Computed values

gas-phase reaction VH4 → VH3 + H | PBE0-D3(BJ) | d(V-H) to the leaving ligand in the reactant 1.635 Å | total WMBO to the leaving ligand 0.91 | relaxed force constant of the dissociating bond 189 N/m | sum of Bader atomic charges over the leaving ligand in the reactant -0.41 e | electronic dissociation energy to frozen fragments 182 kJ/mol